First-principles data

I4/mmm ZrAl$_3$(001) covered by I4/mmm MoSi$_2$(001) was studied in r²SCAN+rVV10, where its separation work equals 3.15 J/m2, its minimum distance across the interface d$_{min}$ equals 2.50 angstrom and its Φ(MoSi$_2$) − Φ(ZrAl$_3$) equals 0.363 eV.